Computed values

At the r²SCAN level, an ordered alloy formed by replacing 1 out of every 16 Ge atoms with Mg in germanium (Ge) in Fd3̄m (modeled as electrically neutral Ge₁₅Mg in a F4̄3m cell) (remark: good to about 1 Å³) shows a volume change per Mg atom (from the pure host) of 9.9 Å³.